Simulation summary

Measurements on HgTe (F-43m) find an electron affinity of 5.5 eV. When the (10-10) surface of HgTe (P3221) (5.5 Å film) is calculated with HSE06@PBE, the electron affinity is 3.9 eV.